First-principles data

L12 TiIr3 (Pm-3m) by LDA (remark: doubtful: it includes the strain energy of another functional's geometry) → heat of formation -0.7 eV atom⁻¹
SnGe3 (Pmm2) by r2SCAN+SOC (remark: doubtful: it includes the strain energy of another functional's geometry) → heat of formation 0.1 eV atom⁻¹
monoclinic Sc4Hf3TiIr6 intermetallic (Cm) by PBEsol → heat of formation -0.9 eV atom⁻¹
rhombohedral CsK3Ta3BiO12 (R-3m) by PBEsol → heat of formation -2.3 eV atom⁻¹